Calculated properties

1. wurtzite gallium mononitride, Wᵢ, charge +2, spin 1, about Cs symmetry, nucleus: Ga with 4 N at 1.92 to 1.97 Å, 3.29 Å from the atom with the most spin, mean of 2 alike: PBEsol on HSE06 geometries (remark: the isotropic part lacks core polarization) isotropic ⁶⁹Ga hyperfine coupling a 22.2 MHz, axial ⁶⁹Ga hyperfine coupling b (A∥ = a + 2b) 1.10 MHz
2. CH₃OH* dissociation into CH₃* and OH* on F-precovered Rh(111) (11.9 F/nm²), 1.01 nm² cell: harmonic transition-state theory on RPBE//rev-vdW-DF2 log10 of the forward rate constant in s⁻¹ (200 °C) -19.5, log10 of the forward rate constant in s⁻¹ (300 °C) -13.8, log10 of the forward rate constant in s⁻¹ (400 °C) -9.7, log10 of the backward rate constant in s⁻¹ (300 °C, per site at unit coverages) -1.5, log10 of the reaction probability per collision from the gas (300 °C, if the layer doesn't block it) -27.5
3. hydroxylated monoclinic HfO2(-111), with 2.3 terminal OH and 2.3 bridging OH per nm², surface Hf atom (bonded to 6 O, and to O of the adsorbate; 1.9 Å below the adsorbate-free surface's top heavy atom; one of 4 alike) beside intact adsorbed Cr(CO)6, coverage 0.76 per nm²: r2SCAN on r2SCAN+rVV10 geometries (remark: a bond of the surface opens; less sure, as electrons probably drifted into a level that the hole pulls down) Bader charge of Hf (with the core hole, counting its charge) 2.80 e
4. HfN(100) surface step HfNF₃(a) → HfF₃(a) + N(a) (Hf/N-terminated face): rev-vdW-DF2 (remark: the saddle has no imaginary mode on a rigid slab) Hf-N distance in the transition state (breaking bond) 3.00 Å, net Bader charge on the adsorbate in the transition state -1.67 e, zero-point correction to the forward barrier -0.04 eV
5. reaction Ru(acac)2(CO)2* → Ru(CH3C(O)CHC(CH2)O)(acac)(CO)2* + H* on Ru(10-15) precovered with 8.9 H per nm², 1.69 nm² cell, acac: acetylacetonate: rev-vdW-DF2 (remark: this method missed its lab check on clean surfaces' barriers) activation barrier from the adsorbed reactant 0.61 eV
6. In-Ga-O in the amorphous phase (In:Ga at. ratio 3:1), O atom (bonded to 2 In and 1 Ga; 2.95 Å from the defect) at an O vacancy (charge 0; the missing O was bonded to 3 In; nearest metals In at 1.6 Å, In at 1.8 Å, In at 2.3 Å, Ga at 3.6 Å and In at 3.8 Å): LAK on r2SCAN geometries (remark: such values missed their lab check; a learned potential made the glass) quadrupole coupling C_Q of ¹⁷O 5.84 MHz
7. the reaction Mo((CH3)3CN)2(N(CH3)2)2* → Mo((CH3)3CN)2(CH3NCH2)(N(CH3)2)* + H* on Mo(321) precovered with 5.4 Al per nm², 1.67 nm² cell: r2SCAN+rVV10//rev-vdW-DF2 (remark: the same calculation in rev-vdW-DF2 missed its lab check on clean surfaces' barriers) activation barrier from the adsorbed reactant 0.51 eV, energy of the transition state relative to the gas-phase reactant -2.91 eV
8. Pt(MeCp)Me3 adsorbed on 4H-SiC(0001), with one H on each top Si atom, coverage 1.02 per nm², intact: HSE06-D3//r2SCAN+rVV10 (remark: not checked against measurements) adsorption energy (negative if bound) -0.62 eV
9. diamond-cubic Ge (Fd-3m), N on Ge's site next to Sb on Ge's site, at the measured lattice, charge 0, atom: Sb with 3 Ge at 2.61 to 2.62 Å and 1 N at 3.13 Å, part of the defect: HSE06 ΔSCF on r2SCAN geometries (remark: such values missed their lab check, which had only other elements; one k-point can split like atoms by about 0.3 eV) core-level Sb 3d binding-energy shift (relative to Sb on Ge's site at charge +1) -1.00 eV
10. wurtzite ZnO (P63mc), In on Zn's site next to N on O's site, charge +1, spin 1/2, about C1 symmetry, nucleus: In with 3 O at 2.05 to 2.07 Å and 1 N at 2.07 Å, part of the defect, 2.07 Å from the atom with the most spin: DD-PBE0 on HSE06 geometries quadrupole coupling eQVzz/h of ¹¹⁵In -162 MHz, net spin on the atom (in its Voronoi cell) -0.004 electrons
11. zinc-blende gallium monoarsenide, Pt(Ga), charge 0, spin 3/2, about Td symmetry, nucleus: Pt with 4 As at 2.44 Å, part of the defect and with the most spin: r2SCAN on HSE06 geometries (remark: the ground state is unsure) net spin on the atom (in its Voronoi cell) 0.936 electrons
12. gaseous Co(OAc)3⁻, quartet, anion of: tris(acetato)cobalt: ωB97X-D3(BJ) Hirshfeld charge on the Co atom 0.41 e, Hirshfeld charge on each acetato ligand -0.47 e, Hirshfeld spin population on the Co atom 2.73, Hirshfeld spin population on each acetato ligand 0.09
13. sublimation 1/2 In2(C8H18As)2(Et)4(s) → InAsC12H28(g) (C8H18As has SMILES CC(C)(C)[As-]C(C)(C)C), molecular crystal, space group P2/c, 2 formula units per primitive cell: PBE0-D4//rev-vdW-DF2 (remark: the same calculation in rev-vdW-DF2 missed its lab check on differences between like compounds) sublimation enthalpy at 298 K 159.3 kJ/mol
14. ZrF₄ (amorphous), reaction Zr(NH3)* + 4 F* → Zr vacancy + ZrF4(NH3)(g) at a top Zr atom (originally bonded to 6 F), 1.39 nm² cell: RPBE//r2SCAN+rVV10 (remark: not checked against measurements; one site of one small amorphous model) desorption energy of the etch product 1.46 eV
15. zinc blende ZnO with S on 4.17% of the anion sites, stress-free, Zn48O46S2 cell: DFT-PBEsol (remark: the same calculation in HSE06 missed its lab check) theoretical band gap (counting any defect levels) 0.62 eV
16. α-aluminum(III) oxide (R3̄c), (Ga(Al) + Hᵢ) complex, net spin 0 μB at charge +1 and 1 μB at charge 0, in a metastable form at charge +1: DFT-r2SCAN (remark: one charge is never the lowest (negative U); other motions may carry the capture; the carrier changes its orbital on the way; one vibration describes it poorly; from an extrapolated curve; such barriers missed their lab check, and real ones can be far lower) Marcus capture barrier (hole capture at charge 0) 0.06 eV